DFT results

Calculations on mobile holes (h⁺) in sodium indium chloride Na₃InCl₆ (P-31c, trigonal) with r²SCAN with spin–orbit coupling (remark: The holes are so heavy that they may hop rather than move in bands, which the calculation assumes) yield a (PF/τ)_max (300 K) of 7.0 ×10¹⁰ W/(m K² s), a (PF/τ)_max (600 K) of 7.5 ×10¹⁰ W/(m K² s) and a (PF/τ)_max (900 K) of 7.9 ×10¹⁰ W/(m K² s).
With HSE06 with spin–orbit coupling, we obtain for mobile holes (h⁺) in Bi₂Ge₂S₅ (P-3m1, trigonal) a (PF/τ)_max (900 K) of 57 ×10¹⁰ W/(m K² s).
Calculations on mobile holes (h⁺) in 15R-ZnS (R3m, rhombohedral) with HSE06 with spin–orbit coupling yield a (PF/τ)_max (300 K) of 9.3 ×10¹⁰ W/(m K² s).
Calculations on electrons as charge carriers in PtSi₃P₂ (P1, triclinic) with r²SCAN with spin–orbit coupling (remark: The undoped crystal's own electrons and holes change the coefficient by 10 μV/K or more up to 10¹⁸ per cm³ at 900 K, and the second set's often at heavier doping and lower temperature too. Those values hang on the gap, and on giving electrons and holes the same relaxation time. r2SCAN usually makes a gap too narrow. HSE06 gives these bands a gap of 1.00 eV) yield a (PF/τ)_max (600 K) of 44 ×10¹⁰ W/(m K² s) and a (PF/τ)_max (900 K) of 70 ×10¹⁰ W/(m K² s).
With r²SCAN with spin–orbit coupling, we obtain for mobile holes (h⁺) in K₆Si₂O₇ (P2₁/c, monoclinic) (remark: The holes are so heavy that they may hop rather than move in bands, which the calculation assumes) a (PF/τ)_max (300 K) of 6.1 ×10¹⁰ W/(m K² s), a (PF/τ)_max (600 K) of 5.0 ×10¹⁰ W/(m K² s) and a (PF/τ)_max (900 K) of 4.0 ×10¹⁰ W/(m K² s).
With HSE06 with spin–orbit coupling, we obtain for electrons as charge carriers in TeS (P1, triclinic) a (S²σ/τ)_max at T = 600 K subject to abs(S) ≥ 100 μV/K of 19 ×10¹⁰ W/(m K² s).
With HSE06 with spin–orbit coupling, we obtain for mobile holes (h⁺) in monoclinic La₂Ti₂O₇ (remark: The holes are so heavy that they may hop rather than move in bands, which the calculation assumes) a (PF/τ)_max (900 K) of 6.5 ×10¹⁰ W/(m K² s).
Calculations on electrons as charge carriers in zinc telluride ZnTe (P6₃mc, hexagonal) with r²SCAN with spin–orbit coupling yield a (PF/τ)_max (600 K) of 41 ×10¹⁰ W/(m K² s) and a (PF/τ)_max (900 K) of 74 ×10¹⁰ W/(m K² s).
With HSE06 with spin–orbit coupling, we obtain for mobile holes (h⁺) in 6H-CdI₂ (P-3m1, trigonal) a (PF/τ)_max (900 K) of 42 ×10¹⁰ W/(m K² s).
Calculations on electrons in Ba2ZnO3 (C2/c) with HSE06 with spin–orbit coupling yield a (PF/τ)_max (300 K) of 5.1 ×10¹⁰ W/(m K² s), a (PF/τ)_max (600 K) of 15 ×10¹⁰ W/(m K² s) and a (PF/τ)_max (900 K) of 26 ×10¹⁰ W/(m K² s).
Calculations on electrons as charge carriers in tungsten sulfide WS₂ (P-6m2, hexagonal) with r²SCAN with spin–orbit coupling (remark: The undoped crystal's own electrons and holes change the coefficient by 10 μV/K or more up to 10¹⁸ per cm³ at 900 K, and the second set's often at heavier doping and lower temperature too. Those values hang on the gap, and on giving electrons and holes the same relaxation time. r2SCAN usually makes a gap too narrow. HSE06 gives these bands a gap of 1.59 eV) yield a (PF/τ)_max (300 K) of 22 ×10¹⁰ W/(m K² s), a (PF/τ)_max (600 K) of 63 ×10¹⁰ W/(m K² s) and a (PF/τ)_max (900 K) of 97 ×10¹⁰ W/(m K² s).
Calculations on mobile holes (h⁺) in silver tantalum oxide Ag₂Ta₄O₁₁ (R-3c, rhombohedral) with HSE06 with spin–orbit coupling yield a (PF/τ)_max (300 K) of 13 ×10¹⁰ W/(m K² s), a (PF/τ)_max (600 K) of 17 ×10¹⁰ W/(m K² s) and a (PF/τ)_max (900 K) of 18 ×10¹⁰ W/(m K² s).
With r²SCAN with spin–orbit coupling, we obtain for mobile holes (h⁺) in AgSbTeO₆ (P-31c, trigonal) (remark: The undoped crystal's own electrons and holes change the coefficient by 10 μV/K or more up to 10¹⁸ per cm³ at 600 K and up to 10²⁰ at 900 K, and the second set's often at heavier doping and lower temperature too. Those values, of which some even have their sign reversed, hang on the gap, and on giving electrons and holes the same relaxation time. r2SCAN usually makes a gap too narrow. HSE06 gives these bands a gap of 1.85 eV) a (PF/τ)_max (600 K) of 56 ×10¹⁰ W/(m K² s).
With r²SCAN with spin–orbit coupling, we obtain for mobile holes (h⁺) in tungsten molybdenum selenide WMoSe₄ (P-3m1, trigonal) (remark: The undoped crystal's own electrons and holes change the coefficient by 10 μV/K or more up to 10¹⁸ per cm³ at 900 K, and the second set's often at heavier doping and lower temperature too. Those values hang on the gap, and on giving electrons and holes the same relaxation time. r2SCAN usually makes a gap too narrow. HSE06 gives these bands a gap of 1.31 eV) a (PF/τ)_max (300 K) of 5.6 ×10¹⁰ W/(m K² s), a (PF/τ)_max (600 K) of 15 ×10¹⁰ W/(m K² s) and a (PF/τ)_max (900 K) of 27 ×10¹⁰ W/(m K² s).
With r²SCAN with spin–orbit coupling, we obtain for electrons as charge carriers in platinum germanide Pt₂Ge₃ (Pnma, orthorhombic) (remark: The undoped crystal's own electrons and holes change the coefficient by 10 μV/K or more up to 10²¹ per cm³ at 300 K, up to 10²¹ at 600 K and up to 10²¹ at 900 K, and the second set's often at heavier doping and lower temperature too. Those values hang on the overlap, and on giving electrons and holes the same relaxation time) a (PF/τ)_max (300 K) of 0.37 ×10¹⁰ W/(m K² s) and a (PF/τ)_max (600 K) of 0.61 ×10¹⁰ W/(m K² s).
With HSE06 with spin–orbit coupling, we obtain for mobile holes (h⁺) in zinc molybdenum nitride ZnMoN₂ (P6₃mc, hexagonal) a (PF/τ)_max (900 K) of 16 ×10¹⁰ W/(m K² s).
Calculations on mobile holes (h⁺) in O3-NiO₂ with HSE06 with spin–orbit coupling yield a (PF/τ)_max (300 K) of 26 ×10¹⁰ W/(m K² s), a (PF/τ)_max (600 K) of 48 ×10¹⁰ W/(m K² s) and a (PF/τ)_max (900 K) of 63 ×10¹⁰ W/(m K² s).
With HSE06 with spin–orbit coupling, we obtain for mobile holes (h⁺) in lanthanum gold scandium oxide LaAu₃Sc₄O₁₂ (Im-3, cubic) a (PF/τ)_max (300 K) of 25 ×10¹⁰ W/(m K² s), a (PF/τ)_max (600 K) of 26 ×10¹⁰ W/(m K² s) and a (PF/τ)_max (900 K) of 25 ×10¹⁰ W/(m K² s).
Calculations on mobile holes (h⁺) in Ag₄P₂S₇ (C2/c, monoclinic) with r²SCAN with spin–orbit coupling yield a (PF/τ)_max (900 K) of 17 ×10¹⁰ W/(m K² s).
With HSE06 with spin–orbit coupling, we obtain for mobile holes (h⁺) in HgIn₄P₄S (R3m, rhombohedral) a (S²σ/τ)_max at T = 600 K subject to abs(S) ≥ 100 μV/K of 23 ×10¹⁰ W/(m K² s).
Calculations on mobile holes (h⁺) in tungsten molybdenum telluride WMo₂Te₆ (P3m1, trigonal) with HSE06 with spin–orbit coupling yield a (S²σ/τ)_max at T = 300 K subject to abs(S) ≥ 100 μV/K of 2.3 ×10¹⁰ W/(m K² s) and a (S²σ/τ)_max at T = 600 K subject to abs(S) ≥ 100 μV/K of 4.2 ×10¹⁰ W/(m K² s).
Calculations on holes in RbKS (Pnma) with HSE06 with spin–orbit coupling yield a (PF/τ)_max (300 K) of 7.3 ×10¹⁰ W/(m K² s), a (PF/τ)_max (600 K) of 12 ×10¹⁰ W/(m K² s) and a (PF/τ)_max (900 K) of 12 ×10¹⁰ W/(m K² s).
Calculations on mobile holes (h⁺) in magnesium cadmium oxide MgCd₇O₈ (P3m1, trigonal) with HSE06 with spin–orbit coupling yield a (PF/τ)_max (300 K) of 12 ×10¹⁰ W/(m K² s), a (PF/τ)_max (600 K) of 29 ×10¹⁰ W/(m K² s) and a (PF/τ)_max (900 K) of 41 ×10¹⁰ W/(m K² s).
With HSE06 with spin–orbit coupling, we obtain for electrons in BaLaMgSbO6 (F-43m) a (S²σ/τ)_max at T = 300 K subject to abs(S) ≥ 100 μV/K of 7.2 ×10¹⁰ W/(m K² s).